DFT results

Compound & Symmetry & Case & Method & Remark & Result \\
\hline
Zr3Pt3Ge2Si & P-62m & - & PBEsol & - & elastic stiffness constant C44 100.3 GPa; ν (Hill average) 0.310; longitudinal wave velocity of the polycrystalline aggregate 5.117 km s⁻¹; transverse wave speed c_T in a polycrystalline solid 2.687 km s⁻¹; Debye temperature from elastic constants 351.0 K \\
NaNi2AlSe4 & I-42m & - & PET-OMat-S (machine-learned potential) & - & elastic stiffness constant C44 11.22 GPa; ν (Hill average) 0.358; longitudinal wave velocity of the polycrystalline aggregate 3.924 km s⁻¹; transverse wave speed c_T in a polycrystalline solid 1.847 km s⁻¹; Debye temperature from elastic constants 222.3 K \\
Mg2GdPt9 & R-3m & - & PET-OMat-S (machine-learned potential) & - & elastic stiffness constant C44 8.85 GPa; ν (Hill average) 0.425 \\
TiRu2Ga & Fm-3m & on the lattice of TiCo2Ga & r2SCAN & - & elastic stiffness constant C44 172.7 GPa; ν (Hill average) 0.340; longitudinal wave velocity of the polycrystalline aggregate 7.465 km s⁻¹; transverse wave speed c_T in a polycrystalline solid 3.676 km s⁻¹; Debye temperature from elastic constants 534.4 K \\
Fe4Cd3Ge & P4/mmm & - & r2SCAN & doubtful: it relaxed to a cell whose proportions differ from the given one's by over 8% & elastic stiffness constant C44 14.30 GPa; maximum site-projected spin moment 3.021 Bohr magnetons \\
Zr2Ni4GaSb & P-3m1 & - & MACE-MPA-0 (machine-learned potential) & - & elastic stiffness constant C44 73.25 GPa; ν (Hill average) 0.300; longitudinal wave velocity of the polycrystalline aggregate 5.537 km s⁻¹; transverse wave speed c_T in a polycrystalline solid 2.962 km s⁻¹; Debye temperature from elastic constants 396.1 K \\
MnMoCo6Ga4 & I4/mmm & - & SevenNet-0 (machine-learned potential) & - & elastic stiffness constant C44 78.70 GPa; ν (Hill average) 0.381; longitudinal wave velocity of the polycrystalline aggregate 5.155 km s⁻¹; transverse wave speed c_T in a polycrystalline solid 2.261 km s⁻¹; Debye temperature from elastic constants 330.4 K \\
Ti2TaMoRh2 & P4mm & on the lattice of Ti2TaMoCu2 & PET-OMat-S (machine-learned potential) & - & elastic stiffness constant C44 50.15 GPa; ν (Hill average) 0.393; longitudinal wave velocity of the polycrystalline aggregate 5.054 km s⁻¹; transverse wave speed c_T in a polycrystalline solid 2.124 km s⁻¹; Debye temperature from elastic constants 288.8 K \\